First-principles data

We ran HSE06 ΔSCF on r²SCAN+rVV10 geometries on a surface Hf atom (bonded to 6 O, and to S of the adsorbate; 3.3 Å below the adsorbate-free surface's top heavy atom) beside intact adsorbed H2S on a-HfO₂ with OH coverage of 6.7 nm⁻² (surface coverage 0.84 nm⁻²) (remark: its lab check passed, but had no case like this; one small patch, and a learned potential made the glass; its calibration, in a metal, may not carry over; less sure for a transition metal in a compound) and found that its Hf 4f7/2 core ionization energy (relative to the vacuum level of the surface with no adsorbate, calibrated using one experimental peak) is 20.76 eV.